Formula	Case	Method	Length of the new Si-Cl bond in the product [Å]
(2×1)-reconstructed Si(100) carrying one Cl on every dimer atom	etch step (*Si)2(*SiCl)SiCl + Cl(g) → (*Si)(*SiCl)SiCl2 + *Si• (Cl• breaking the Si-Si back bond; biaxially strained by +2%), surface area of 1.23 nm² per cell	r2SCAN+rVV10	2.07